Computed values

bare Ru(0001), reaction [C2H5S]* + Hf(NMe2)4 → NMe2* + [C2H5S]Hf(NMe2)3 (Hf(NMe2)4 = tetrakis(dimethylamido)hafnium) at a full inhibitor layer of diethyl disulfide (bound by Et2S2 → 2 C2H5S*; 2.5 per nm²), less one molecule per cell,, 1.57 nm² cell by rev-vdW-DF2//r2SCAN+rVV10 (remark: not checked against measurements) => reaction energy before product desorption, relative to the separated reactants -0.06 eV
α-cristobalite SiO2(101) with 4.9 Cl per nm², MoCl5 adsorbed, 1.63 nm² cell, gas at 10 Pa by transition-state theory on r2SCAN+rVV10 (remark: not checked against measurements) => log₁₀ of the equilibrium fractional surface coverage of the undissociated molecule at 250 °C, reactions excluded -10.1
clean TiN (100) facet, dicarbonyl(cyclopentadienyl)(ethyl)ruthenium adsorbed on a full inhibitor layer of acetic acid (bound by AcOH → C2H3O2* + ½ H2; 5.6 per nm²), 1.78 nm² supercell by r2SCAN+rVV10 => min. d(H···H) between adsorbate and inhibitor 2.20 Å, precursor Ru height above the top non-hydrogen atom of the undisturbed layer 3.5 Å, Q_Bader(adsorbate) 0.00 e
bare Cu(111), reaction Hf(MeCp)2Me2 → Hf(MeCp)2Me* + Me* (Hf(MeCp)2Me2 = dimethylbis(methylcyclopentadienyl)hafnium) at a full inhibitor layer of butanethiol (bound by BuSH → C4H9S* + ½ H2; 6.1 per nm²), less one molecule per cell,, 1.48 nm² cell, gas at 10 Pa by transition-state theory on r2SCAN+rVV10 (remark: not checked against measurements; a higher saddle may lie on the way; a surface atom is drawn up, over an unknown barrier; from a constrained structure, not a true saddle; its electronic state is in doubt; the inhibitors move aside, over an unknown barrier; with estimated vibrations) => log10 of the attempt frequency for reaction from the adsorbed state in s⁻¹ at 250 °C 12.2, log k (base 10, k in s⁻¹) for the surface reaction from the adsorbed state at 250 °C -20.6
amorphous Si3N4 with 4.3 NH2 and 4.3 NH per nm², carrying the product of N-H* + MoO2(acac)2 → N-MoO2(acac)* + Hacac, reaction MoO2(acac)* + H2 → MoHO2* + Hacac, A = 2.33 nm², P = 10 Pa by transition-state theory on optB88-vdW//r2SCAN+rVV10 (remark: not checked against measurements; its edge-sharing tetrahedra may be unusually reactive; one patch of a glass that a learned potential made; the precursor's own reaction is doubtful; the reference surface relaxed to a lower form; the slab has a lower form) => log₁₀ of the net reaction rate per surface site (s⁻¹) at 150 °C, side reactions ignored -13.5, log₁₀ of the net reaction rate per surface site (s⁻¹) at 250 °C, side reactions ignored -10.4, log₁₀ of the net reaction rate per surface site (s⁻¹) at 350 °C, side reactions ignored -8.3, log₁₀ of the net reaction rate per surface site (s⁻¹) at 450 °C, side reactions ignored -6.7
amorphous HfO2 surface with an OH density of 6.7 nm⁻², reaction O-H* + Y(MeCp)3 → O-Y(MeCp)2* + MeCpH (Y(MeCp)3 = tris(methylcyclopentadienyl)yttrium), 1.19 nm² supercell by HSE06-D3(BJ)//r2SCAN+rVV10 (remark: not checked against measurements; one patch of a glass that a learned potential made; the gaseous product is hardly bound there) => reaction energy before product desorption, relative to the separated reactants -1.44 eV
pristine W(110), reaction HfCl4 → HfCl3* + Cl* at a full inhibitor layer of (3-aminopropyl)triethoxysilane (bound by APTES → SiC7H18NO2* + C2H5O*; 1.3 per nm²), 1.48 nm² supercell by rev-vdW-DF2//r2SCAN+rVV10 (remark: not checked against measurements; from a constrained structure, not a true saddle; the inhibitors move aside, over an unknown barrier; the reference layer relaxed to a lower form; the top may be a constrained point on the way into the layer) => ΔETS (vs. separated reactants) 0.18 eV, ΔE‡ shift of the TS level by the inhibitor (inhibited − uninhibited, best site on each) 2.80 eV
bare cubic TaN(100), distorted, tetrakis(dimethylamido)hafnium adsorbed on a full inhibitor layer of 3-hexyne (bound by hexyne → C6H9* + ½ H2; 3.2 per nm²), less one molecule per cell,, A = 1.54 nm², P = 10 Pa by transition-state theory on rev-vdW-DF2//r2SCAN+rVV10 (remark: not checked against measurements; its electronic state is in doubt; the ideal slab's distortion is peculiar to this cell; with estimated vibrations) => log₁₀ of the equilibrium fractional surface coverage of the undissociated molecule at 250 °C, reactions excluded -7.7
Si(100) (2×1) reconstructed surface with every dimer atom capped by one H, reaction MoOCl4 → MoOCl3* + Cl* (opening one of the surface's Si-Si bonds), A = 1.18 nm², P = 10 Pa by transition-state theory on r2SCAN+rVV10 (remark: this method missed its lab check on sticking probabilities; a higher saddle may lie on the way; a spin crossing wasn't calculated; an electron probably moves on adsorption; an unconfirmed saddle; from a constrained structure, not a true saddle; its electronic state is in doubt; the path was followed in a higher electronic state) => log10 of the attempt frequency for reaction from the adsorbed state in s⁻¹ at 250 °C 13.1, log k (base 10, k in s⁻¹) for the surface reaction from the adsorbed state at 250 °C 4.0
clean amorphous Al2O3, reaction Ru(tmm)(CO)3 → Ru(tmm)(CO)2* + CO (Ru(tmm)(CO)3 = tricarbonyl(trimethylenemethane)ruthenium) at a full inhibitor layer of aniline (bound by aniline → C6H6N* + H*; 2.7 per nm²), less one molecule per cell,, 1.11 nm² supercell by ωB97M-V//r2SCAN+rVV10 (remark: not checked against measurements; an unconfirmed saddle; one patch of a glass that a learned potential made) => ΔETS (vs. separated reactants) 0.83 eV, surface reaction barrier starting from the adsorbed state 1.85 eV, ΔE‡ shift of the TS level by the inhibitor (inhibited − uninhibited, best site on each) 1.00 eV
Mo(110) surface covered by half a monolayer of oxygen on triply coordinated sites in a (2×1) pattern, HfCl4 adsorbed on a full inhibitor layer of aniline (bound by aniline → C6H6N* + ½ H2; 3.9 per nm²), less one molecule per cell,, 1.82 nm² supercell by transition-state theory on r2SCAN+rVV10 (remark: not checked against measurements; it binds more strongly between the inhibitors; rates may be too high at low temperature; with estimated vibrations) => Arrhenius Ea for molecular desorption at 250 °C 0.56 eV, log10(A_des / s⁻¹) for molecular desorption at 250 °C 16.5, 150 °C rate constant for desorption as the intact molecule, as log10(k/s⁻¹) 9.8, 250 °C rate constant for desorption as the intact molecule, as log10(k/s⁻¹) 11.1, 350 °C rate constant for desorption as the intact molecule, as log10(k/s⁻¹) 11.9